Calculated properties

Compound & Symmetry & System & Method & Calculated band gap [eV] \\
\hline
Mg$_{6}$SSe$_{2}$Te$_{3}$ & Pm, no. 6 & +1.2% biaxial strain in the (100) plane & hybrid DFT (HSE06) & 2.83 \\